First-principles data

Mg₂Al₂Se₃Te₂ (P3̄m1), Xeᵢ[0], pure-element reservoirs, 63-atom supercell
functional: optB88-vdW
remark: doubtful: it includes the strain energy of another functional's geometry
formation enthalpy: 3.72 eV

GdAgSi (P6̄2m), (101̄0) slab, thickness t = 18.1 Å
functional: r²SCAN
net spin moment: 2.35 μB/atom

SrPbSe₂ (P4/mmm), (110) slab, thickness t = 12.3 Å
functional: r²SCAN
CBM depth below vacuum: 2.72 eV

MgLuAlO4 (R3m), neutral Mg-on-Al antisite, 28-atom cell
functional: r²SCAN
average displacement of first-nearest-neighbor atoms away from the defect site: 0.132 Å
maximum displacement of a host atom from its unrelaxed position: 0.177 Å

Sb4Te3 (C2/m), P substituting for Te (site 2 of 3), 1 in 18
functional: r2SCAN+D3(BJ)
substitution energy: 0.77 eV

Ni4ZnO5, (001) film, about 7 Å thick ({110} on the underlying cubic axes), with Co for the outermost Ni
functional: PBEsol+U
calculated band gap: 0.00 eV

PbBi₂O₆ (P3̄1m)
functional: MACE-MPA-0 (machine-learned potential)
bulk elastic modulus: 66 GPa

In₆P₂As₃Sb (P1), Se(P) (site 1 of 2), 1 out of 4
functional: r²SCAN
cell length a: 4.379 Å
b-axis lattice constant: 7.550 Å
unit-cell parameter c: 11.49 Å
mean dopant–neighbour distance over the 4 closest atoms: 2.780 Å
lattice volume change on a per-atom basis: 2.344 %

NdRhSi3 (I4mm)
functional: GGA-PBEsol
volume: 17.0 Å³/atom

Nb₃Se (Pm3̄n)
functional: mBEEF
ΔH_f: -0.17 eV/atom

Cd2SiGePAs3 (P1)
functional: DFT-LDA
volume: 23.1 Å³/atom

IrNiSi (P4/nmm), V(Ir)[0], pure-element reservoirs, 24-atom supercell
functional: BLYP
remark: doubtful: it includes the strain energy of another functional's geometry
formation enthalpy: -0.42 eV

TaNb5As3P3 (Imm2), neutral P-on-As antisite (site 3 of 3), 48-atom cell
functional: r²SCAN
density of states within about 0.4 eV of the Fermi energy: 0.237 states/eV per atom

WNi₇ (P6̄m2), Co(Ni) (site 3 of 3), 1 out of 21
functional: PET-OMat-S (machine-learned potential)
substitution energy: 0.16 eV

Ba2GeNAs (P21/m), (010) surface, 10.4 Å film
functional: HSE12
ionization energy: 3.11 eV

NiSeS (P2₁3), (001) slab, thickness t = 5.7 Å
functional: HISS
remark: doubtful
calculated band gap: 1.82 eV

Hf₃Ni₂Zn₉ (Immm)
functional: vdW-DF
density of states within about 0.4 eV of the Fermi energy: 0.483 states/eV per atom

Ca₂Pd₆As₃ (P6̄2m), (101̄0) slab, thickness t = 18.9 Å
functional: GGA-PBEsol
workfunction: 3.75 eV

Na₂HgSnSe₄ (I4̄), (100) slab, thickness t = 16.8 Å
functional: TM
remark: doubtful: it includes the strain energy of another functional's geometry
surface energy σ: 0.24 J m⁻²

TiGe (Cmcm), (001) slab, thickness t = 9.2 Å
functional: HSE
remark: doubtful: it includes the strain energy of another functional's geometry
surface energy σ: 1.50 J m⁻²

Ba₂Hf₃O₈ (C2/m)
functional: AM05
remark: doubtful: it includes the strain energy of another functional's geometry
ΔH_f: -3.41 eV/atom

K₂RbAg₃O₆ (P2/m)
functional: SevenNet-l3i5 (machine-learned potential)
ΔH_f: -0.66 eV/atom

Ba2SrMg3O6 (C2)
functional: LAK
remark: doubtful
m_h* (harmonic average over directions): 3.491 m_e

Pt₂Pd₂Ni₅ (C2/m), (100) slab, thickness t = 10.4 Å
functional: HSE
remark: doubtful
workfunction: 4.33 eV